compound & space group & case & functional & result & experiment \\
\hline
IrAg2CuAl2 & P-4m2 & - & revPBE & E_f -0.1 eV/atom & - \\
SnSe (stannous selenide) & - & atomically thin sheet & DFT (PBEsol) & theoretical VBM–CBM gap 0.7 eV & - \\
Ca2InNd & Fm-3m & - & DFT (PBE) & average volume per atom 33 Å3/atom & - \\
ZrSe2 (zirconium(IV) selenide) & P4_2/nmc & - & mBJ & theoretical VBM–CBM gap 0.8 eV & ZrSe2 (1T, P-3m1): band gap = 1.1 eV \\
CaSe2 & I4/mmm & - & r2SCAN+rVV10 & average volume per atom 26 Å3/atom & - \\
SrCaZr2O6 & P4/mmm & - & HSE06@PBE & theoretical VBM–CBM gap 5.3 eV & - \\
PtCu2 & I4/mmm & - & DFT (PBEsol) & average volume per atom 13 Å3/atom & - \\
CsCl-type AgLu & - & - & DFT-LDA & DOS near EF (about ±0.2 eV) 0.549 states/eV per atom; average Fermi velocity 6.123 10⁵ m/s & - \\
MgCd3O4 & P3m1 & +1% uniaxial strain along [0001], other dimensions held & DFT-LDA & mean distance to the closest neighbouring atom 2.093 Å; shortest Cd–neighbor distance in the first coordination shell 2.159 Å; distance from cadmium to the furthest atom in its first coordination sphere 2.188 Å & - \\
B2InN3 & Cmcm & at 4 GPa & rev-vdW-DF2 & cell length a 2.725 Å; unit cell dimension b 15.44 Å; lattice parameter c 5.953 Å; density ρ 4.731 g/cm^3; mean distance to the closest neighbouring atom 1.524 Å; mean distance between the indium site and the 2 closest atoms 1.980 Å & - \\
NiOSrTe & Cmcm & - & DFT (PBEsol) & E_f -1.2 eV/atom & - \\
B2 CdAu & Pm-3m & - & DFT (PBEsol) & DOS near EF (about ±0.2 eV) 0.235 states/eV per atom; average Fermi velocity 15.98 10⁵ m/s & - \\
AuSbSn8 & C222 & +1.5% biaxial strain in the (100) plane & PET-OMAD-S (machine-learned potential) & average volume per atom 27 Å3/atom & - \\
Cu3Ge (tricopper germanide) & P-6m2 & +0.75% biaxial strain in the (0001) plane & DFT (PBEsol) & out-of-plane strain ε⊥ for the (0001) orientation -0.650 % & - \\
GeLaPt2Sn & Pmm2 & -1.5% uniaxial strain along [001] & DFT (PBEsol) & cell length a 4.499 Å; unit cell dimension b 4.509 Å; lattice parameter c 10.19 Å; density ρ 11.58 g/cm^3; mean distance to the closest neighbouring atom 2.702 Å; shortest Ge–neighbor distance in the first coordination shell 2.452 Å & - \\
Au3S2TaTe2 & Cmm2 & -1.6% biaxial strain in the (010) plane & DFT-LDA & average volume per atom 26 Å3/atom & - \\